With HSE06, we obtain for the Bi(Si)–Va(Si) center in diamond cubic elemental silicon (Fd-3m) (most favourable atomic arrangement for each defect charge) (remark: the spin is unsure) a relaxation volume at charge -1, Fermi level at the top of the valence band of -1.9 Å^3, a ΔV_rel (q = -1, EF = EC) of 1.0 Å^3, a slope of defect formation energy vs. (001) biaxial tensile strain, charge state -1, Fermi level at VBM of 14 meV/%, a strain derivative of the defect formation energy for uniaxial stress along [110] (tensile strain positive), charge state -1, EF at the VBM, minimum over defect orientations of 2 meV/% and a strain coefficient of the formation energy (tension positive) for uniaxial loading along [110] with free lateral relaxation, most positive over orientations, charge -1, Fermi level at EV of 12 meV/%.